First-principles data

## AlN9 (R-3, #148)
DD-r²SCANH results
calculated band gap: 7.18 eV

## Zn4B6O13 (I-43m, #217)
hybrid DFT (HSE06) results
calculated smallest direct band-gap energy Eg,dir: 5.62 eV
calculated density: 4.26 g/cm3
signed distance to the hull of all other phases (positive above): -31 meV atom⁻¹
measured: band gap = 5.8 eV

## RuSiO4 (C2)
DFT (r2SCAN) results
volume per atom: 11.5 A^3/atom

## Mo8In3O8 (P63/m, #176)
DFT (r2SCAN) results
formation enthalpy: -1.28 eV per atom

## BePbF6 (P-1, #2)
DFT (r2SCAN) results
calculated density: 5.22 g/cm3
cohesive energy (E_coh): 4.07 eV per atom

## Ga2MgSiAs4 (I-42m, #121)
r²SCAN+rVV10 results
magnetic moment: 0.00 μB per atom

## Cu8Si (Fm-3m)
r²SCAN, harmonic results
min ω_opt(Γ) (r2SCAN, < 0 if imaginary): 69 cm⁻¹
highest Γ-point phonon frequency without LO-TO splitting (r2SCAN): 287 cm⁻¹
softest cell-doubling zone-boundary phonon in r2SCAN (imaginary frequencies given as negative): 48 cm⁻¹
most negative vibrational frequency with the r2SCAN meta-GGA (0 if all frequencies are real): 0 cm⁻¹
highest lattice vibrational frequency from the r2SCAN meta-GGA: 287 cm⁻¹
average phonon frequency ⟨ω⟩ calculated with r2SCAN: 176 cm⁻¹

## NiTeO4 (P21/c), (011) surface
r²SCAN+U results
surface energy per unit area: 1.07 J m-2

## ScNbF7 (Imma)
HSE06+D3 results
calculated band gap: 3.02 eV

## Ir4B (P21/m, #11)
DFT (r2SCAN) results
formation enthalpy: -0.07 eV per atom

## Sn2Al2O5 (I4/mmm, #139)
r²SCAN+rVV10 results
volume per atom: 14.1 A^3/atom

## Zn2OsMn4MoC (Pmmm, #47)
DFT (r2SCAN) results
anisotropy field μ0H_A (self-consistent r2SCAN): 10.5 T
magnetic hardness parameter κ (self-consistent r2SCAN): 2.04
upper bound on the magnetic energy product calculated self-consistently with r²SCAN: 316 kJ/m³
magnetisation μ_0M computed with the r²SCAN functional: 1.26 T

## Ir2SiO6 (P21, #4)
DFT (r2SCAN) results
volume per atom: 9.8 A^3/atom

## WCu4O5 (C2, #5)
DFT (r2SCAN) results
calculated density: 6.62 g/cm3
signed distance to the hull of all other phases (positive above): 42 meV atom⁻¹
cohesive energy (E_coh): 4.97 eV per atom

## MgNi4O8 (R-3m)
a test of r²SCAN+U's magnetic order (no splitting calculated) results
remark: not an altermagnet
HSE06 mean altermagnetic band splitting: 0.000 eV

## MnCuOSe (Pmmn, #59)
DFT (r2SCAN) results
remark: the magnetic order is undecided
magnetic moment: 0.00 μB per atom